Computed values

At the r²SCAN level, the 193Ir Mössbauer spectrum of Ir₃LaMn₂ [P6/mmm] shows a quadrupole splitting (Ir) of -3.03 mm/s, a field gradient Vzz (Ir) of -19.3 ×10²¹ V/m² and a field gradient's asymmetry (Ir) of 0.34.
According to r²SCAN, the 193Ir Mössbauer spectrum of CuGe₄IrLa₂ [Amm2] has a quadrupole splitting (Ir) of 0.49 mm/s, a field gradient Vzz (Ir) of 3.04 ×10²¹ V/m² and a field gradient's asymmetry (Ir) of 0.49.
At the r2SCAN + spin-orbit coupling level, CoPt₂Rh [Cmmm] shows an orbital moments (spins along b, Rh) of 0.037 μB, an orbital moments (spins along b, Pt) of 0.057 μB, an orbital moments (spins along a, Co) of 0.064 μB and an orbital moments (spins along a, Rh) of 0.038 μB.
According to r²SCAN, Co₂Ir₃Rh₂ [C2/m] has a field gradient's asymmetry (Co) of 0.56.
At the r2SCAN + spin-orbit coupling level, VSe [P63/mmc] shows a magnetic anisotropy constant of 0.065 MJ/m³ and a magnetic anisotropy energy of 0.015 meV per magnetic atom.
According to r2SCAN + spin-orbit coupling, CoGa₃Mg₂ [P6₃/mmc] has an orbital moments (spins along a, Co) of 0.027 μB.
At the r²SCAN level, the 197Au Mössbauer spectrum of ordered Ba₀.₅Sr₀.₅Au [P4/mmm] shows a quadrupole splitting (Au) of -0.04 mm/s, a field gradient Vzz (Au) of -0.34 ×10²¹ V/m² and a field gradient's asymmetry (Au) of 0.00.
At the r²SCAN level, the 197Au Mössbauer spectrum of Ag₄AuBa₂Zn₃ [P4̄m2] shows a quadrupole splitting (Au) of 1.28 mm/s, a field gradient Vzz (Au) of 12.1 ×10²¹ V/m² and a field gradient's asymmetry (Au) of 0.00.
According to r²SCAN, the 197Au Mössbauer spectrum of Au₂CdF₈ [P4/mcc] has a quadrupole splitting (Au) of -2.43 mm/s, a field gradient Vzz (Au) of -22.9 ×10²¹ V/m² and a field gradient's asymmetry (Au) of 0.14.
According to r²SCAN, AgBa₄Ca [P4/mmm] has a volume of 50.9 Å³ per atom.
At the r2SCAN with HSE06 band edges level, antisite Zr on the Nb sublattice in Nb₂O₈ZnZr [P2] (growth environment most conducive to this defect, lattice site 1c (0.5, 0.52, 0)) (remark: further charges may be stable) shows a formation energy with Fermi level in mid gap of 0.60 eV.
According to r2SCAN with HSE06 band edges, a Nb-site vacancy in B-niobium(V) oxide (under the most favorable growth conditions for the defect) has a formation energy with Fermi level at valence band top (charge +3) of 2.79 eV, a formation energy with Fermi level at valence band top (charge +2) of 3.92 eV, a formation energy with Fermi level at valence band top (charge +1) of 5.47 eV, a formation energy with Fermi level at valence band top (charge 0) of 6.64 eV, a formation energy with Fermi level at valence band top (charge -1) of 8.10 eV and a formation energy with Fermi level at valence band top (charge -2) of 10.76 eV.
At the r²SCAN level, Cs₂O₁₂OsPa₃ [R3̄m] shows a quadrupole coupling size (Os) of 509 MHz and a highest NQR line (Os) of 290 MHz.
According to r²SCAN, the 193Ir Mössbauer spectrum of Au₂IrLa₄Rh [P2/m] has a quadrupole splitting (Ir) of -0.73 mm/s, a field gradient Vzz (Ir) of -4.72 ×10²¹ V/m² and a field gradient's asymmetry (Ir) of 0.17.
At the r2SCAN + spin-orbit coupling level, AgLaO₄Ti [P4/nmm] shows a undoped Seebeck coefficient (900 K) of -512 μV/K.
At the r2SCAN with HSE06 band edges level, antisite N on the O sublattice in Hf₂N₂O [P1] (1a site (0.24, 0.78, 0.74), most favorable growth conditions for the defect) (remark: further charges may be stable) shows a formation energy with Fermi level in mid gap of 0.23 eV.